Relaxed structures from a DFT study of the reaction InCH3(g) → InCH3* (adsorption of a growth species) on clean InN(11-20)

They can include metastable forms and reference structures, such as a clean host or a free molecule. Learned potentials proposed many of the starting structures, and made any amorphous part.

A slab (CH19In41N40), relaxed in r2SCAN+rVV10 with the first 32 atoms held:
101
Lattice="12.2549 0 0 0 11.4112 0 0 0 25" pbc="T T F"
H 4.277 2.294 6
H 10.405 2.294 6
H 1.85 5.147 6
H 7.978 5.147 6
H 4.277 8 6
H 10.405 8 6
H 1.85 10.852 6
H 7.978 10.852 6
H 1.5 2.487 6.607
H 7.627 2.487 6.607
H 4.628 5.34 6.607
H 10.755 5.34 6.607
H 1.5 8.193 6.607
H 7.627 8.193 6.607
H 4.628 11.046 6.607
H 10.755 11.046 6.607
In 1.021 0 7.436
In 7.149 0 7.436
N 1.021 2.165 7.436
N 7.149 2.165 7.436
In 5.106 2.853 7.436
In 11.234 2.853 7.436
N 5.106 5.018 7.436
N 11.234 5.018 7.436
In 1.021 5.706 7.436
In 7.149 5.706 7.436
N 1.021 7.87 7.436
N 7.149 7.87 7.436
In 5.106 8.558 7.436
In 11.234 8.558 7.436
N 5.106 10.723 7.436
N 11.234 10.723 7.436
In 4.055 0.033 9.195
In 10.185 0.037 9.196
N 4.106 2.198 9.226
N 10.239 2.2 9.229
In 2.067 2.891 9.195
In 8.199 2.89 9.194
N 2.011 5.056 9.236
N 8.143 5.052 9.228
In 10.182 5.746 9.193
In 4.053 5.755 9.184
N 4.125 7.914 9.242
N 10.239 7.907 9.229
In 2.076 8.592 9.198
In 8.197 8.598 9.196
N 2.013 10.756 9.229
N 8.144 10.761 9.228
N 5.096 5.045 10.947
In 1 0.038 10.976
In 7.136 0.047 10.977
N 1.032 2.209 10.962
N 7.176 2.214 10.966
In 5.126 2.875 10.971
In 11.239 2.895 10.983
N 11.185 5.064 10.979
In 0.978 5.752 10.976
In 7.136 5.764 10.967
N 1.033 7.917 10.964
N 7.184 7.925 10.971
In 5.136 8.62 11.014
In 11.238 8.602 10.984
N 5.087 10.787 10.966
N 11.205 10.771 10.971
In 4.044 5.776 12.672
In 4.077 0.009 12.801
In 10.196 0.03 12.796
N 4.082 2.196 12.758
N 10.204 2.194 12.767
In 2.053 2.885 12.769
In 8.171 2.88 12.797
N 2.029 5.046 12.752
N 8.119 5.044 12.772
In 10.16 5.75 12.795
N 4.11 7.921 12.764
N 10.206 7.911 12.773
In 2.079 8.588 12.768
In 8.156 8.622 12.816
N 2.037 10.753 12.755
N 8.163 10.781 12.767
In 6.927 0.146 14.33
In 0.855 0.173 14.329
In 5.246 3.015 14.337
In 11.401 3.013 14.334
In 0.817 5.837 14.339
In 6.956 5.947 14.308
In 11.447 8.712 14.325
N 1.062 2.218 14.546
N 7.143 2.208 14.546
N 11.163 5.052 14.547
N 1.102 7.88 14.548
N 7.128 7.967 14.535
N 11.218 10.752 14.545
N 5.004 5.098 14.561
N 5.044 10.748 14.565
In 5.102 8.657 14.652
In 3.782 6.501 15.879
H 2.075 4.234 16.104
C 2.329 5.09 16.744
H 1.425 5.559 17.137
H 2.867 4.663 17.598

A slab (CH19In41N40), relaxed in r2SCAN+rVV10 with the first 32 atoms held:
101
Lattice="12.2549 0 0 0 11.4112 0 0 0 25" pbc="T T F"
H 4.277 2.294 6
H 10.405 2.294 6
H 1.85 5.147 6
H 7.978 5.147 6
H 4.277 8 6
H 10.405 8 6
H 1.85 10.852 6
H 7.978 10.852 6
H 1.5 2.487 6.607
H 7.627 2.487 6.607
H 4.628 5.34 6.607
H 10.755 5.34 6.607
H 1.5 8.193 6.607
H 7.627 8.193 6.607
H 4.628 11.046 6.607
H 10.755 11.046 6.607
In 1.021 0 7.436
In 7.149 0 7.436
N 1.021 2.165 7.436
N 7.149 2.165 7.436
In 5.106 2.853 7.436
In 11.234 2.853 7.436
N 5.106 5.018 7.436
N 11.234 5.018 7.436
In 1.021 5.706 7.436
In 7.149 5.706 7.436
N 1.021 7.87 7.436
N 7.149 7.87 7.436
In 5.106 8.558 7.436
In 11.234 8.558 7.436
N 5.106 10.723 7.436
N 11.234 10.723 7.436
In 4.056 0.038 9.196
In 10.189 0.034 9.196
N 4.111 2.201 9.23
N 10.237 2.198 9.227
In 2.069 2.891 9.196
In 8.199 2.893 9.191
N 2.011 5.054 9.232
N 8.14 5.056 9.23
In 4.05 5.741 9.194
In 10.184 5.753 9.19
N 4.111 7.904 9.229
N 10.254 7.915 9.242
In 2.069 8.597 9.199
In 8.208 8.593 9.19
N 2.018 10.76 9.229
N 8.145 10.755 9.228
N 11.218 5.057 10.949
In 1.02 0.044 10.985
In 7.127 0.044 10.968
N 1.052 2.213 10.969
N 7.158 2.209 10.955
In 5.11 2.894 10.983
In 11.258 2.89 10.971
N 5.056 5.064 10.983
In 7.106 5.747 10.967
In 1.005 5.76 10.981
N 1.076 7.925 10.986
N 7.149 7.915 10.955
In 5.101 8.604 10.983
In 11.28 8.61 11.008
N 5.079 10.77 10.973
N 11.226 10.778 10.958
N 10.218 2.198 12.75
N 8.158 5.044 12.726
In 10.187 5.762 12.728
In 8.226 8.604 12.703
N 8.176 10.76 12.746
In 4.076 0.019 12.805
In 10.222 0.026 12.785
N 4.074 2.183 12.766
In 2.043 2.899 12.798
In 8.196 2.886 12.752
N 1.993 5.063 12.788
In 4.027 5.746 12.8
N 4.107 7.91 12.801
N 10.24 7.919 12.755
In 2.031 8.606 12.848
N 2.049 10.765 12.776
In 0.816 0.173 14.327
In 7.01 0.199 14.319
In 5.253 3.006 14.334
In 11.388 3.044 14.334
In 6.958 5.735 14.34
In 0.772 5.923 14.342
In 5.368 8.701 14.326
N 1.034 2.224 14.549
N 7.186 2.244 14.535
N 7.298 7.831 14.528
N 5.137 10.735 14.544
N 11.188 10.784 14.549
N 5.022 5.052 14.561
N 11.107 5.093 14.559
N 0.983 7.952 14.56
In 11.247 8.693 14.612
In 9.12 7.313 15.844
H 8.169 4.498 16.13
C 8.189 5.441 16.699
H 7.22 5.593 17.181
H 8.927 5.24 17.482

A slab (CH19In41N40), relaxed in r2SCAN+rVV10 with the first 32 atoms held:
101
Lattice="12.2549 0 0 0 11.4112 0 0 0 25" pbc="T T F"
H 4.277 2.294 6
H 10.405 2.294 6
H 1.85 5.147 6
H 7.978 5.147 6
H 4.277 8 6
H 10.405 8 6
H 1.85 10.852 6
H 7.978 10.852 6
H 1.5 2.487 6.607
H 7.627 2.487 6.607
H 4.628 5.34 6.607
H 10.755 5.34 6.607
H 1.5 8.193 6.607
H 7.627 8.193 6.607
H 4.628 11.046 6.607
H 10.755 11.046 6.607
In 1.021 0 7.436
In 7.149 0 7.436
N 1.021 2.165 7.436
N 7.149 2.165 7.436
In 5.106 2.853 7.436
In 11.234 2.853 7.436
N 5.106 5.018 7.436
N 11.234 5.018 7.436
In 1.021 5.706 7.436
In 7.149 5.706 7.436
N 1.021 7.87 7.436
N 7.149 7.87 7.436
In 5.106 8.558 7.436
In 11.234 8.558 7.436
N 5.106 10.723 7.436
N 11.234 10.723 7.436
In 4.059 0.038 9.196
In 10.18 0.035 9.193
N 4.113 2.2 9.231
N 10.236 2.199 9.227
In 2.077 2.891 9.193
In 8.192 2.899 9.196
N 2.018 5.053 9.228
N 8.136 5.06 9.236
In 4.061 5.745 9.198
In 10.176 5.743 9.188
N 4.11 7.908 9.229
N 10.245 7.906 9.239
In 2.072 8.599 9.194
In 8.196 8.592 9.194
N 2.015 10.761 9.231
N 8.143 10.755 9.227
In 1.009 0.046 10.979
In 7.126 0.037 10.974
N 1.057 2.216 10.975
N 7.164 2.202 10.955
In 5.12 2.897 10.985
In 11.265 2.89 10.957
N 5.06 5.061 10.975
N 11.245 5.059 10.955
In 7.107 5.75 11.002
In 1.036 5.765 10.98
N 1.049 7.929 10.974
N 7.166 7.917 10.953
In 5.12 8.603 10.981
In 11.254 8.608 10.987
N 5.075 10.771 10.97
N 11.213 10.776 10.968
N 10.206 2.21 12.735
N 8.147 5.054 12.738
In 10.153 5.736 12.682
N 8.168 10.74 12.744
In 4.076 0.039 12.8
In 10.178 0.041 12.774
N 4.1 2.204 12.781
In 2.08 2.905 12.787
In 8.167 2.905 12.768
N 2.049 5.065 12.785
In 4.128 5.75 12.838
N 4.086 7.905 12.761
N 10.225 7.894 12.783
In 2.07 8.606 12.793
In 8.169 8.569 12.784
N 2.036 10.77 12.77
In 6.963 0.141 14.322
In 0.846 0.199 14.325
In 11.38 2.987 14.306
In 0.847 5.895 14.32
In 5.314 8.696 14.331
In 11.404 8.771 14.349
In 5.317 3.041 14.351
N 7.206 2.177 14.53
N 1.042 7.926 14.546
N 7.198 7.891 14.53
N 11.192 10.812 14.548
N 1.043 2.252 14.551
N 5.17 5.08 14.555
N 11.15 5.069 14.562
In 7.173 5.767 14.622
N 5.061 10.742 14.552
In 9.632 5.896 15.985
H 11.842 7.353 16.93
C 10.786 7.31 17.203
H 10.351 8.313 17.158
H 10.714 6.985 18.244

A slab (CH19In41N40), relaxed in r2SCAN+rVV10 with the first 32 atoms held:
101
Lattice="12.2549 0 0 0 11.4112 0 0 0 25" pbc="T T F"
H 4.277 2.294 6
H 10.405 2.294 6
H 1.85 5.147 6
H 7.978 5.147 6
H 4.277 8 6
H 10.405 8 6
H 1.85 10.852 6
H 7.978 10.852 6
H 1.5 2.487 6.607
H 7.627 2.487 6.607
H 4.628 5.34 6.607
H 10.755 5.34 6.607
H 1.5 8.193 6.607
H 7.627 8.193 6.607
H 4.628 11.046 6.607
H 10.755 11.046 6.607
In 1.021 0 7.436
In 7.149 0 7.436
N 1.021 2.165 7.436
N 7.149 2.165 7.436
In 5.106 2.853 7.436
In 11.234 2.853 7.436
N 5.106 5.018 7.436
N 11.234 5.018 7.436
In 1.021 5.706 7.436
In 7.149 5.706 7.436
N 1.021 7.87 7.436
N 7.149 7.87 7.436
In 5.106 8.558 7.436
In 11.234 8.558 7.436
N 5.106 10.723 7.436
N 11.234 10.723 7.436
In 4.063 0.046 9.196
In 10.179 0.038 9.193
N 4.119 2.207 9.236
N 10.237 2.2 9.228
In 2.078 2.891 9.188
In 8.194 2.892 9.198
N 2.009 5.053 9.239
N 8.145 5.055 9.229
In 4.058 5.739 9.194
In 10.183 5.746 9.195
N 4.112 7.902 9.227
N 10.24 7.908 9.23
In 2.075 8.593 9.193
In 8.196 8.596 9.196
N 2.019 10.758 9.227
N 8.142 10.758 9.231
In 0.99 0.036 10.959
In 7.136 0.043 10.985
N 1.01 2.206 10.954
N 7.194 2.208 10.974
In 5.148 2.897 11.002
In 11.22 2.912 10.979
N 5.088 5.064 10.954
N 11.207 5.076 10.975
In 7.134 5.75 10.981
In 1.001 5.756 10.989
N 1.043 7.923 10.968
N 7.18 7.918 10.97
In 5.128 8.595 10.974
In 11.247 8.604 10.979
N 5.091 10.76 10.955
N 11.199 10.774 10.974
N 4.108 2.201 12.739
In 2.101 2.885 12.681
N 4.087 7.888 12.745
N 2.048 10.768 12.738
In 10.178 0.05 12.788
In 4.088 0.051 12.768
N 10.207 2.211 12.783
In 8.13 2.896 12.835
N 2.029 5.042 12.785
N 8.168 5.052 12.76
In 4.085 5.717 12.784
In 10.184 5.753 12.794
N 10.22 7.917 12.77
In 2.075 8.599 12.776
In 8.18 8.596 12.8
N 8.157 10.76 12.78
In 0.877 0.137 14.311
In 6.943 0.184 14.349
In 11.405 3.045 14.319
In 6.939 5.844 14.329
In 5.291 8.701 14.322
In 11.414 8.755 14.325
In 0.852 5.911 14.357
N 5.055 5.037 14.532
N 11.211 5.075 14.546
N 5.051 10.737 14.53
N 1.103 2.22 14.565
N 7.094 2.224 14.555
In 5.095 2.912 14.614
N 7.193 7.889 14.551
N 1.067 7.954 14.551
N 11.215 10.809 14.551
In 2.63 3.079 15.959
H 0.459 4.622 16.933
H 1.943 5.626 16.891
C 1.54 4.626 17.087
H 1.735 4.435 18.146
